First-principles data

In experiments on V3Ir (Pm-3n), the band gap is 0 eV (A15, a metal, no gap).
Task: estimate the PBEsol result for A15 V3Ir (Pm-3n, No. 223).
Answer: theoretical electronic band gap 0.00 eV

Task: estimate the HSE06 result for the Mo-Ir compound MoIr3 (P6_3/mmc, No. 194) (uniaxial strain ε = -1.5% along [1-100]).
Answer: theoretical electronic band gap 0.00 eV